Ag₄Y₃LaO₄ (space group No. 107) by r2SCAN → average volume per atom 19.1 Å^3/atom
MoTiHf₄ (space group No. 38), at 8 GPa by LDA → calculated bandgap energy 0.00 eV
α-MoNiO₄, +0.8% biaxial strain in the (100) plane by PBEsol → magnetization M 0.33 μ_B/atom
keatite (SiO₂), -3% uniaxial strain along [110] by Vashishta (force field) → strain energy Es 1.732 meV per atom, σ_uniaxial (tensile > 0) -1.269 GPa
GaAuS₂ (space group No. 122) by HSE06 → calculated density 6.468 g/cm3, unit-cell edge length a 5.650 Å, average distance from the Au site to its 4 nearest neighbors 2.513 Å
Ag3AsO4 (space group R3c), +0.5% uniaxial strain along [11-20] by r2SCAN → c-axis length 10.59 Å, calculated density 6.615 g/cm3, average nearest-neighbor distance 1.919 Å, shortest As–neighbor distance in the first coordination shell 1.697 Å, maximum first-shell As–neighbour separation r_max 1.716 Å, mean lateral strain ε_lat -0.211 %; vs lab value: unstrained Ag3AsO4 (P-43n): density 6.657 g/cm³ (298 K)
Zr₅HfC₃N₃ (space group No. 8), -1.2% biaxial strain in the (001) plane by r2SCAN → near-Fermi-level density of states (DOS, window half-width ≈ 0.4 eV) 0.272 states/eV per atom, strain energy Es 5.629 meV per atom, mean in-plane stress (negative in compression) -6.053 GPa
Cu₃NiCo₄ (space group No. 166), at 5 GPa by PET-OMat-S (machine-learned potential) → average volume per atom 10.9 Å^3/atom